## beta-PtI2 (space group P21/c), (010) surface, 12.8 Å film
HSE06@PBE results
valence band maximum below the vacuum level: 6.05 eV

## ordered HgS₀.₅Te₀.₅ (112̄0) surface (space group No. 160), 6.6 Å slab
PBE results
remark: doubtful: it includes the strain energy of another functional's geometry
surface energy γ: 0.09 J m⁻²